At the r2SCAN meta-GGA level, Ir diffusion along the Σ5 (210)[001] symmetric tilt grain boundary in fcc Rh (remark: this method missed its lab check; may depend on the cell's width) shows an activation energy in the easiest direction minus the bulk value of -1.85 eV and a ΔQ + E_seg for the direction of lowest activation energy, with ΔQ = Q_gb − Q_bulk of -1.88 eV.